Compound & Space group & System & Functional & Remark & Result \\
\hline
α-aluminium oxide & - & Ag-on-Al substitution, most stable geometry for each charge state & r2SCAN & not checked against measurements & transition level above valence band (-1/-2) 3.11 eV; pressure coefficient of the transition level's height above the valence band (-1/-2) 20 meV/GPa; pressure coefficient of the transition level's depth below the conduction band (-1/-2) 30 meV/GPa \\
Fe interstitial impurity inside a free-standing trigonal-prismatic (2H) WSe2 monolayer & - & - & HSE06 & the same atoms are lower as another defect; such values missed their lab check & transition level above valence band (+2/+1) -0.45 eV; transition level below conduction band (+2/+1) 2.53 eV; transition level relative to the vacuum level (+2/+1) -5.93 eV; transition level above valence band (+1/0) 0.64 eV; transition level below conduction band (+1/0) 1.43 eV; transition level relative to the vacuum level (+1/0) -4.83 eV \\
3C-carborundum & - & Cu-on-C substitution & G0W0@r²SCAN + r²SCAN relaxation energies & less sure for a partly filled d or f shell; an unsure finite-size correction; not converged with the cell's size; not checked against measurements & transition level above valence band (+3/+2) 0.99 eV \\
Dy2O3 & Ia-3 & interstitial Mo & HSE06 & a lower state may be missing; less sure for a partly filled d or f shell; the host's gap may be too narrow; this method missed its lab check & transition level above valence band (+3/+2) 2.83 eV; transition level below conduction band (+3/+2) 2.64 eV; transition level above valence band (+2/+1) 3.18 eV; transition level below conduction band (+2/+1) 2.29 eV; transition level above valence band (+1/0) 4.25 eV; transition level below conduction band (+1/0) 1.22 eV \\
monoclinic hafnium dioxide & P21/c, monoclinic & complex of an In-on-Hf substitution and a vacancy on the O sublattice, at the O site with 3 Hf neighbors (average distance 2.08 Å), spin moment 0 μB in the +1 charge state and 1 μB in the 0 charge state & HSE06 & one charge is never the lowest (negative U) & transition level above valence band (+1/0) 3.80 eV; transition level below conduction band (+1/0) 1.92 eV \\
quartz (silicon dioxide) & P3221, trigonal & C interstitial defect, overall spin moment 1 μB when the defect charge is -1, 0 μB when it is -2 & r2SCAN & this method missed its lab check & transition level above valence band (-1/-2) 6.01 eV; transition level below conduction band (-1/-2) 0.60 eV \\
ferroelectric LiTaO3 & R3c & interstitial Ru & r²SCAN with HSE06 band edges & a lower state may be missing; less sure for a partly filled d or f shell; an unsure finite-size correction; the carriers may be the host's own; a charge may not be stable; the host's gap is unsure & transition level above valence band (+6/+5) 0.47 eV; transition level below conduction band (+6/+5) 4.97 eV \\
diamond cubic Si & Fd-3m & interstitial C next to interstitial O, in its lowest form at each charge & DD-r²SCAN & - & transition level above valence band (+1/0) 0.35 eV; pressure coefficient of the transition level's height above the valence band (+1/0) -8 meV/GPa; pressure coefficient of the transition level's depth below the conduction band (+1/0) -9 meV/GPa \\
Pt-substitutional S in freestanding ML 1T-PtS2 & - & - & HSE06 & such values missed their lab check & transition level above valence band (+1/0) 0.84 eV; transition level below conduction band (+1/0) 1.84 eV; transition level relative to the vacuum level (+1/0) -6.17 eV \\
2H-molybdenum(IV) sulfide & - & Fe interstitial defect & DD-RSH-CAM & a lower state may be missing; less sure for a partly filled d or f shell; this method missed its lab check & transition level above valence band (+2/-1) 1.27 eV; transition level below conduction band (+2/-1) 0.19 eV \\
monoclinic ordered Sc0.125Al0.875N & Cm, monoclinic & Ni interstitial defect, chemically ordered alloy & r²SCAN with HSE06 band edges & a lower state may be missing; less sure for a partly filled d or f shell; the host's gap may be too narrow & transition level above valence band (+2/+1) 2.08 eV; transition level below conduction band (+2/+1) 3.27 eV; transition level above valence band (+1/0) 2.92 eV; transition level below conduction band (+1/0) 2.42 eV \\
zinc-blende Ge0.5Si0.5 & F-43m, cubic & Fe-on-Ge substitution & HSE06 & less sure for a partly filled d or f shell; this method missed its lab check & transition level above valence band (0/-1) 0.65 eV; transition level below conduction band (0/-1) 0.44 eV \\
HfZrO4 & Cmmm & Zn on Hf's site & r²SCAN with HSE06 band edges + a polaron self-interaction correction & the host's gap may be too narrow; the carriers probably lie mostly on the host's atoms & transition level above valence band (-1/-2) 0.92 eV; transition level below conduction band (-1/-2) 4.38 eV \\
3R-indium(II) selenide & - & Cl-on-Se substitution, site 3a, first coordination shell 3 × In, average site–In distance 2.65 Å & r²SCAN+rVV10 with HSE06 band edges + a hydrogenic model with r²SCAN's band mass & this method missed its lab check & transition level above valence band (+1/0) 1.14 eV; transition level below conduction band (+1/0) 0.02 eV \\
tetragonal zirconium oxide & - & As-on-O substitution & HSE06 & the host's gap may be too narrow; not checked against measurements & transition level above valence band (+5/+1) 3.34 eV; transition level below conduction band (+5/+1) 2.40 eV; transition level above valence band (+1/-1) 3.72 eV; transition level below conduction band (+1/-1) 2.02 eV \\
zinc-blende GaAs & F-43m & Sr on Ga's site & HSE06 & spin-orbit coupling matters here, and is left out; not checked against measurements & transition level above valence band (0/-1) 0.51 eV; transition level below conduction band (0/-1) 0.84 eV \\